DFT results

When a (001)-oriented surface of Pd4Te [P-421c, No. 114] (14.4 Å thick) is calculated with r2SCAN meta-GGA, the density of states within about 0.2 eV of the Fermi energy is 0.592 states/eV per atom.
We ran optPBE-vdW on a (110)-oriented surface of CaLaNiCu [Amm2, No. 38] (4.3 Å thick) and found that its density of states within about 0.2 eV of the Fermi energy is 1.026 states/eV per atom.
We ran DFT-LDA on the (10-10) surface of BaSr2Ag6 [P6/mmm] (14.2 Å film) (remark: doubtful) and found that its density of states within about 0.2 eV of the Fermi energy is 0.339 states/eV per atom.
When a (110)-oriented surface of PtCu2Al [F-43m, No. 216] (8.4 Å thick) is calculated with HSE12s (remark: doubtful), the density of states within about 0.2 eV of the Fermi energy is 0.234 states/eV per atom.
When a (001)-oriented surface of Pt6Ni5P [Immm, No. 71] (17.2 Å thick) is calculated with r2SCAN meta-GGA, the density of states within about 0.2 eV of the Fermi energy is 0.972 states/eV per atom, the spin polarization near the Fermi level is -57.76 % and the largest atomic spin magnetic moment is 1.030 μ_B.
When a (100) film of MgHfBi (about 11 Å thick ({110} on the underlying tetragonal axes), with Cd for the outermost Mg) is calculated with optPBE-vdW, the density of states within about 0.2 eV of the Fermi energy is 0.430 states/eV per atom.
When a (101) film of Nb8Ru (about 9 Å thick ({310} on the underlying cubic axes), with Ta for the outermost Nb) is calculated with DFT (PBEsol), the density of states within about 0.2 eV of the Fermi energy is 1.011 states/eV per atom.
When a (0001)-oriented surface of Co2GaGe2 [P-3m1, No. 164] (18.9 Å thick) is calculated with r2SCAN meta-GGA, the density of states within about 0.2 eV of the Fermi energy is 0.375 states/eV per atom.
When the (100) surface of BaMnPF [P4/nmm] (3.9 Å film) is calculated with DFT-LDA, the density of states within about 0.2 eV of the Fermi energy is 0.708 states/eV per atom, the spin polarization near the Fermi level is -53.44 % and the largest atomic spin magnetic moment is 3.239 μ_B.
When NbAu4Ag [P4/mmm, No. 123] is calculated with r2SCAN+SOC, the density of states within about 0.2 eV of the Fermi energy is 0.475 states/eV per atom.
When LaYInGa [P4mm, No. 99] is calculated with BLYP, the density of states within about 0.2 eV of the Fermi energy is 0.667 states/eV per atom and the avg. Fermi velocity v_F is 3.455 10⁵ m/s.
When a (100)-oriented surface of CaZn2GaAl [I-4m2, No. 119] (8.1 Å thick) is calculated with DFT-LDA (remark: doubtful), the density of states within about 0.2 eV of the Fermi energy is 0.409 states/eV per atom.
When TaMo6 [I4/mmm, No. 139] is calculated with r2SCAN+SOC, the density of states within about 0.2 eV of the Fermi energy is 0.442 states/eV per atom.
When the (10-10) surface of Sc2Ni3Si [P63/mmc] (12.8 Å film) is calculated with DFT (PBEsol), the density of states within about 0.2 eV of the Fermi energy is 0.752 states/eV per atom.
We ran r2SCAN meta-GGA on the (100) surface of ZrPS [P4/nmm] (8.9 Å film) and found that its density of states within about 0.2 eV of the Fermi energy is 0.515 states/eV per atom.
When a (100)-oriented surface of Y2ZnSn [P21/m, No. 11] (11.2 Å thick) is calculated with r2SCAN meta-GGA, the density of states within about 0.2 eV of the Fermi energy is 0.961 states/eV per atom.
When the (110) surface of Hf5CN4 [C2/m] (9.1 Å film) is calculated with r2SCAN meta-GGA, the density of states within about 0.2 eV of the Fermi energy is 0.315 states/eV per atom.
When a (001) thin film of Ru2Co3 (approx. thickness: 13 Å, orientation: {110} (parent cubic basis)) is calculated with v2-sregTM, the density of states within about 0.2 eV of the Fermi energy is 1.429 states/eV per atom, the spin polarization near the Fermi level is -22.32 % and the largest atomic spin magnetic moment is 1.681 μ_B.
When the (10-10) surface of YNi4Ga2Al [R-3m] (4.6 Å film) is calculated with DFT (PBEsol), the density of states within about 0.2 eV of the Fermi energy is 0.703 states/eV per atom.
When a (110) thin film of PdSn (approximately 10 Å thick) is calculated with HSE06 hybrid DFT (remark: doubtful), the density of states within about 0.2 eV of the Fermi energy is 0.263 states/eV per atom.
We ran r2SCAN meta-GGA on a (001)-oriented surface of RhCo [P2/m, No. 10] (18.9 Å thick) and found that its density of states within about 0.2 eV of the Fermi energy is 1.033 states/eV per atom, its spin polarization near the Fermi level is -46.86 % and its largest atomic spin magnetic moment is 2.134 μ_B.
We ran DFT (PBEsol) on RhPd8 [I4/mmm, No. 139] and found that its density of states within about 0.2 eV of the Fermi energy is 2.136 states/eV per atom.
We ran HSE06 hybrid DFT on a (100)-oriented surface of FePdNi4 [C2/m, No. 12] (3.8 Å thick) and found that its density of states within about 0.2 eV of the Fermi energy is 0.287 states/eV per atom, its spin polarization near the Fermi level is -22.04 % and its largest atomic spin magnetic moment is 3.359 μ_B.
We ran r2SCAN+rVV10 on the (110) surface of SrN [C2/m] (9.0 Å film) and found that its density of states within about 0.2 eV of the Fermi energy is 0.767 states/eV per atom.